r2SCAN+rVV10 gives Al3B2As5 [Imm2] a volume per atom of 18.8 Å^3/atom.
r2SCAN meta-GGA predicts that Li4CdN2 [R-3m] has a volume per atom of 10.9 Å^3/atom.